DFT results

wurtzite gallium mononitride, F interstitial adjacent to P substituting for N, charge 0, spin 1/2, about Cs symmetry, nucleus: Ga with 3 N at 1.91 to 1.93 Å and 1 P at 2.27 Å, 2.27 Å from the atom with the most spin; PBEsol on HSE06 geometries (remark: this charge is never the stable one); CQ(⁶⁹Ga): 31.0 MHz; spin density integrated over the atom's Voronoi cell: 0.110 electrons
beta-Ga2O3 (C2/m), F on O's site next to a vacancy of Ga, charge 0, spin 1, on the Ga site with 4 O at a mean 1.84 Å and the O site with 3 Ga at a mean 1.91 Å, about C1 symmetry, nucleus: Ga with 6 O at 1.92 to 2.10 Å, 1.98 Å from the atom with the most spin, mean of 2 alike; HSE; CQ(⁶⁹Ga): 11.8 MHz; EFG asymmetry (Vxx − Vyy)/Vzz: 0.27; spin density integrated over the atom's Voronoi cell: -0.007 electrons; integrated s spin density inside the atomic PAW sphere: -0.005 electrons; PAW-sphere p spin population of the atom: -0.008 electrons; atomic d spin population ρd (PAW sphere): 0.001 electrons
indium gallium zinc oxide (InGaZnO4) (P2/m), Ir substituting for Ga, Ga and Zn ordered in rows, charge +1, spin 1/2, about Cs symmetry, nucleus: Ga with 5 O at 1.85 to 2.20 Å, 3.43 Å from the atom with the most spin, mean of 2 alike; HSE; CQ(⁶⁹Ga): -14.2 MHz; EFG asymmetry (Vxx − Vyy)/Vzz: 0.80; spin density integrated over the atom's Voronoi cell: 0.012 electrons; integrated s spin density inside the atomic PAW sphere: 0.005 electrons; PAW-sphere p spin population of the atom: 0.008 electrons; atomic d spin population ρd (PAW sphere): 0.003 electrons